Calculated properties

Crystal, Space group, System, Method, Remark, Result, experiment
orthorhombic Ni3PtCoFe3, #69, "Cu substituting for Ni (site 1 of 3), 16.7% Cu doping", optB88-vdW, -, electronic density of states near the Fermi level (within about 0.4 eV) 0.902 states/eV per atom; electron spin polarization in an energy window around EF -42.62 %; largest on-site spin moment 2.701 μ_B, -
orthorhombic Au4Pd3Y(100), #71, 4.0 Å thick, GGA-PBEsol, -, surface energy per unit area 1.48 J m⁻², -
Rb2CuAuCl2Br4, I4/mmm, "S substituting for Br, 1 in 12", r²SCAN, -, net spin magnetic moment per cell 1 μ_B; largest on-site spin moment 0.448 μ_B, -
BiPS, P1, -, rVV10, doubtful: it relaxed to a cell whose proportions differ from the given one's by over 8%, volume per atom 26.3 Å3/atom, -
AlNb2C MAX phase, #194, "Pt substituting for Al, on 1 of 8 sublattice sites", GGA-PBEsol, -, electronic density of states near the Fermi level (within about 0.4 eV) 0.412 states/eV per atom, -
Co3Pd, I4/mmm, "(100) surface, 3.6 Å film", GGA-PBEsol, -, surface energy per unit area 2.38 J m⁻², -
α-Ga2O3, -, "Be substituting for Ga, on 1 of 16 sublattice sites", HSE, -, calculated largest spacing between adjacent energy levels near the Fermi level 4.121 eV; calculated energy gap between occupied and unoccupied states 0.000 eV; net spin magnetic moment per cell 1 μ_B; largest on-site spin moment 0.236 μ_B, "undoped Ga2O3 (α, corundum, R-3c): band gap 5.1 eV"
AuCu2Zn, -, "(100) film, about 8 Å thick", SG4, -, calculated bandgap energy 0.00 eV, -